With HSE06+D3(BJ), we obtain for HfZrCl4Br4 [P2] a formation energy from the elements of -1.89 eV/atom.
Calculations on Cd_Tl in a sheet of CaTlI3 (1-in-6 replacement) with r2SCAN meta-GGA yield a calculated largest energy gap near the Fermi level of 1.573 eV and a calculated HOMO-LUMO gap of 0.971 eV.
With HSE06 hybrid DFT, we obtain for the (100) surface of PbHg4Se5 [Imm2, no. 44] (6.6 Å slab) a conduction band minimum below the vacuum level of 4.05 eV.
With r2SCAN meta-GGA, we obtain for the (11-20) surface of Ni3Ag3Sn2 [R-3m, no. 166] (8.7 Å slab) an E_surf of 1.05 J/m^2.
With DFT (PBEsol), we obtain for Mg2AgGaSe4 [I-42m] an elastic stiffness coefficient c33 of 62.53 GPa, an elastic stiffness coefficient c44 of 21.83 GPa, a νH of 0.361, a longitudinal wave velocity of the polycrystalline aggregate of 4.085 km s⁻¹, a shear sound speed (polycrystalline) of 1.904 km s⁻¹ and a Debye temperature derived from elastic moduli of 217.7 K.
With DFT (PBEsol), we obtain for ZrCrGe [P-62m] (remark: without LO-TO splitting) a maximum zone-center phonon frequency (no LO-TO splitting) of 303 cm-1.
With SOGGA, we obtain for Zn_Ti (q = 0) (site 2 of 5) in Ti12ZnGa3 [P4/mmm, no. 123] (32 atoms/cell) a D(E) averaged from about 0.4 eV below to about 0.4 eV above EF of 1.107 states/eV per atom.
With DFT-LDA, we obtain for PdNiIn2 [Fm-3m, no. 225] a calculated E_gap of 0.00 eV.
Calculations on Ca3PdGa3Sn2 [P-62m, no. 189] with SCAN yield a D(E) averaged from about 0.4 eV below to about 0.4 eV above EF of 0.379 states/eV per atom.
With HSE06 hybrid DFT, we obtain for the (100) surface of Pd3Zn2O8 [C2/m, no. 12] (9.4 Å slab) an E_surf of 0.34 J/m^2.
With DFT (PBEsol), we obtain for the (001) surface of MgB2C2 [Pnnm, no. 58] (6.9 Å slab) a conduction band minimum below the vacuum level of 3.83 eV.
With HISS, we obtain for the (010) surface of CdGa4Bi4S [R3m, no. 160] (8.9 Å slab) (remark: doubtful: it includes the strain energy of another functional's geometry) an E_surf of 0.37 J/m^2.
With r2SCAN meta-GGA, we obtain for Mo_W (q = 0) in Cr2WMoC4 [Pmm2, no. 25] (relative to the pure elements, supercell of 32 atoms) a formation enthalpy of 0.00 eV.
Calculations on the (110) surface of MgPtAgGa [F-43m, no. 216] (11.1 Å slab) with HISS (remark: doubtful: it includes the strain energy of another functional's geometry) yield an E_surf of 0.94 J/m^2.
With DFT (PBEsol), we obtain for Co4Ga3Ge [P4/mmm] a V/N of 11.6 A^3/atom.
Calculations on Sn2GeSi [Cm, no. 8] with DFT (PBEsol) (remark: doubtful: the average over energy may be far from the value at the Fermi level itself, and can even change the other way) yield a D(E) averaged from about 0.4 eV below to about 0.4 eV above EF of 0.078 states/eV per atom.